the gas-phase reaction MoOCl4 + Si(OH)2(OSiH3)2 → Mo(OSi(OH)(OSiH3)2)(OH)Cl4 (second reactant: a molecular model of a geminal silanol; surface modeled: silica) was studied in r2SCAN-D4//ωB97X-D3(BJ) (ωB97X-V for some structures) (remark: not checked against measurements), where its 298 K activation enthalpy for the singlet channel measured from the separated-reactant asymptote equals 66.6 kJ mol⁻¹.
Within HSE06 on r2SCAN geometries, a Ga atom (neighbours O at 1.82, 1.84, 1.85 and 1.92 Å; nearest metal In at 3.03 Å; 2.58 Å from the defect) at interstitial H (charge 0; as H on metal; nearest metals Zn at 1.8 Å, Ga at 2.5 Å, Ga at 2.6 Å, Ga at 2.8 Å and Zn at 2.9 Å) in non-crystalline InGaZnO$_{4}$ (remark: a learned potential made the glass; the structure isn't a minimum in HSE06; this method's Ga and In couplings were 30 to 70% too small in two measured radicals; the isotropic part lacks core polarization; this form is never the stable one in HSE06) is found to have an isotropic component of the ⁶⁹Ga hyperfine coupling tensor of -35.0 MHz, a ⁶⁹Ga hyperfine tensor principal component with the smallest absolute value of -33.9 MHz, an intermediate-magnitude principal value of the ⁶⁹Ga hyperfine tensor of -34.6 MHz and a principal value of A(⁶⁹Ga) with the largest magnitude of -36.4 MHz.
A Ga atom (bonded to 4 O at 1.82 to 1.89 Å) in amorphous GaZnO_x (Ga/Zn = 1/2) (quenched sample no. 1, free of defects) was studied in r2SCAN (remark: such values missed their lab check; a learned potential made the glass), where its gallium-71 quadrupolar coupling C_Q equals 20.9 MHz and its quadrupole asymmetry parameter η equals 0.48.
The ligand transfer O* + SO2Cl2 → O-SO2Cl* + Cl*, which hands Cl to a top Ti atom (originally bonded to 5 O) on clean anatase TiO$_{2}$(101) (cell area 1.55 nm²) was studied in ωB97M-V//r2SCAN+rVV10 (remark: not checked against measurements), where its ΔE‡ relative to the adsorbed state equals 1.35 eV, its transition-state energy vs. reactants at infinite separation equals 0.60 eV, its reverse barrier equals 2.35 eV and its maximum energy climb along the reaction path, from any state to a later one equals 1.35 eV.
The reaction N-H* + Hf(NMe2)4 → N-Hf(NMe2)3* + HNMe2 (Hf(NMe2)4 = tetrakis(dimethylamido)hafnium) on TiN(111), with a full layer of NH in the places of the next N (0.93 nm² cell) was studied in RPBE//r2SCAN+rVV10 (remark: not checked against measurements; includes a surface proton's move), where its reaction energy to the fully separated products, referenced to the separated reactants equals 1.15 eV.
Within ωB97M-V//ωB97X-D3(BJ), the gas-phase dissociative electron attachment e⁻ + RhCp2 → RhCp + Cp⁻ (remark: not checked against measurements) is found to have a thermochemical threshold at 0 K of 1.90 eV.
the third transition state in the aqueous cleavage of the Si-O bond of Si(OH)3-OGa(OH)2(H2O) (a cluster model of a silicate of Ga) by water (helped by H3PO4) (3 further explicit waters, etchant at 1 mol/L, associative path; at this point: 2 H transfers) was studied in B3LYP-D4/C-PCM, where its length of the Si–O bond to the leaving group equals 1.745 Å and its modulus of the imaginary frequency ω$_{i}$ equals 634 cm⁻¹.
the transition state for diffusion of N into the Si-terminated tetragonal WSi2(112) surface (1.2 N atoms/nm², between its most stable site up to 2.15 Å deep and that 2.15 to 4.3 Å deep) was studied in rev-vdW-DF2, where its smaller of the two nitrogen normal-mode frequencies transverse to the reaction path with the host immobilized equals 597 cm⁻¹ and its vibrational wavenumber of N in the frozen host (upper of two modes normal to the path) equals 671 cm⁻¹.